First-principles data

Ir3Rh, (0001) film, about 11 Å thick, with Zn for the outermost Ir by HSE06 hybrid DFT -> computed band gap 0.00 eV
CoH₆K₂Mg (P3̄, trigonal), neutral K monovacancy, relative to the pure elements, supercell of 30 atoms by r²SCAN+rVV10 -> defect formation energy 0.63 eV
ordered Al₀.₅In₀.₅VO₄ (C2/m, monoclinic) by GAM -> energy of formation -1.97 eV per atom
PdS₂Se₄V₂ (C2/m, monoclinic) by rVV10 -> density of states within about 0.4 eV of the Fermi level 0.322 states/eV per atom
ordered Si₀.₂₅Ge₀.₇₅C (Cm, monoclinic), neutral C monovacancy (site 4 of 4), 32-atom supercell by r2SCAN meta-GGA -> mean outward shift of the defect site's first shell of neighbours 0.009 Å, largest shift of a host atom 0.174 Å
Au₂Mg₄Zn (R3̄m, rhombohedral), neutral Mg monovacancy (13-fold site), 28-atom supercell by N12 -> density of states within about 0.4 eV of the Fermi level 0.329 states/eV per atom
ordered ZnSe₀.₅Te₀.₂₅S₀.₂₅ (Pm, monoclinic) by PBEsol+D3 -> computed band gap 0.62 eV
Bi₂O₆Se (Ccce, orthorhombic), (110) face, film thickness 10.7 Å by rVV10 -> computed smallest direct gap 2.750 eV
InPt₃ (I4/mmm, tetragonal), (100) face, film thickness 4.1 Å by PET-OMat-S (machine-learned potential) -> surface energy 1.32 J/m²
ordered Si₀.₅Sn₀.₅ (P4₃22, tetragonal), (001) face, hydrogen-terminated film, 4.5 Å thick by DFT (PBEsol) -> ionization potential 5.49 eV
Cd4HgZn3Se8 (P3m1), Sb substituting for Se (site 4 of 8), 1 in 24 by r2SCAN meta-GGA (remark: doubtful: the moment doesn't fit the electron count, so bands are partly filled on this k-mesh) -> computed widest gap near the Fermi level 0.308 eV, computed gap between filled and empty levels 0.000 eV
Pd4CuIn (C2/m) by HSE06 hybrid DFT -> computed band gap 0.00 eV
RuSi₃Th (I4mm, tetragonal) by PET-OMat-S (machine-learned potential) -> energy of formation -0.74 eV per atom
TiPtSi (P63mc), neutral Pt-on-Si antisite, 36-atom cell, from the pure elements by DFT (PBEsol) -> defect formation energy 1.25 eV
Sn3InGe11C3 (P1), far pair by HSE03 -> density of states within about 0.4 eV of the Fermi level 0.106 states/eV per atom
MoO₆TiZr (P1, triclinic) by HSE06 hybrid DFT -> net moment 0.22 μB per atom
Br₂La₂Si (C2/m, monoclinic) by r²SCAN+D3(BJ) -> volume 33.3 Å³ per atom
CrGeO₄ (I4₁md, tetragonal), (110) face, film thickness 8.8 Å by BEEF-vdW -> density of states within about 0.2 eV of the Fermi level 0.317 states/eV per atom, spin polarisation near the Fermi level 100 %, largest spin moment on one atom 2.330 μB
Ag₂BInSe₄ (I4̄, tetragonal), Ti dopant on an In site, 1 out of 4 by r2SCAN meta-GGA -> substitution energy -0.98 eV
S₅Se₃TaW₃ (P3m1, trigonal), neutral W monovacancy (site 3 of 3), 36-atom supercell by r²SCAN+D3(BJ) -> density of states within about 0.4 eV of the Fermi level 0.337 states/eV per atom
Li₂NaSb (Fm3̄m, cubic) by r²SCAN+SOC -> computed widest gap near the Fermi level 0.991 eV, computed gap between filled and empty levels 0.991 eV
As₅In₆P (R3, rhombohedral), Sn dopant on an As site (site 2 of 3), 1 out of 20 by DFT-LDA (remark: doubtful: it includes the strain energy of another functional's geometry) -> substitution energy 1.34 eV
γ′-GaSe by HSE06+D3(BJ) -> computed band gap 1.69 eV [experiment: GaSe (phase not stated): band gap 2.09 eV (298 K)]
Si₆VW₂ (Immm, orthorhombic), (010) face, film thickness 11.7 Å by DFT (PBEsol) -> computed band gap 0.00 eV